DFT results

When Mo(321) with adsorbed MoO2Br is calculated with optB88-vdW//rev-vdW-DF2 (remark: the same calculation in rev-vdW-DF2 missed its lab check; some starts fell apart, so it may be short-lived), the ΔE_ads (negative for stable adsorption) is -6.76 eV and the E_form using solid Mo and HBr, H2O and H2 gases as references is -5.36 eV.

We ran rev-vdW-DF2//r2SCAN+rVV10 on NF3 on fluorinated alpha-Al2O3(0001) with 15.3 bridge-bonded F per nm² (associative (non-dissociative) adsorption at 0.73 nm⁻²) (remark: not checked against measurements) and found that its binding energy to the surface (negative if bound) is -0.12 eV.